Computed values

* RuNi4Ga5 [P4/mmm], (110) surface, 8.3 Å film: r2SCAN-L (remark: doubtful: it includes the strain energy of another functional's geometry) E_surf 1.10 J m⁻²
* Sr3Ga2As4 [C2/c]: evGW0@r2SCAN calculated widest band gap in the vicinity of the Fermi level 1.230 eV, calculated HOMO-LUMO energy gap ΔE_HL 1.230 eV